Calculated properties

When Co on Ti's site in TiSi2 (Cmcm) is calculated with PBEsol on r2SCAN geometries (remark: not checked against measurements), the dissolution energy of Co with elemental bulk Co and Ti as reference states is 2.37 eV.